Ru-99 Moessbauer spectrometry of GaRu5Hf4 (P4/mmm) was studied in DFT (r2SCAN), where its ⟨δ⟩ relative to Ru metal equals -0.21 mm/s.
Ru-99 Moessbauer spectrometry of IrRu5V6 (P2/m) was studied in DFT (r2SCAN), where its ⟨δ⟩ relative to Ru metal equals 0.08 mm/s.
Ru-99 Moessbauer spectrometry of AlRu6Ti5 (Immm) was studied in DFT (r2SCAN), where its ⟨δ⟩ relative to Ru metal equals -0.06 mm/s.
Within DFT (r2SCAN), Ru-99 Moessbauer spectrometry of Ru3B (Cmcm) is found to have a ⟨δ⟩ relative to Ru metal of -0.16 mm/s.
Within DFT (r2SCAN), the 99Ru Mössbauer spectrum of CrRu6Al5 (Cmmm) is found to have a ⟨δ⟩ relative to Ru metal of -0.32 mm/s.
Ru-99 Moessbauer spectrometry of InRu3Y4 (P4/mmm) was studied in DFT (r2SCAN), where its ⟨δ⟩ relative to Ru metal equals -0.17 mm/s.
Within DFT (r2SCAN), Ru-99 Moessbauer spectrometry of Ru3La3Sr8O21 (P1) is found to have a ⟨δ⟩ relative to Ru metal of 0.21 mm/s.
Ru-99 Moessbauer spectrometry of Ru4Hf3Sc (Pmmm) was studied in DFT (r2SCAN), where its ⟨δ⟩ relative to Ru metal equals -0.10 mm/s.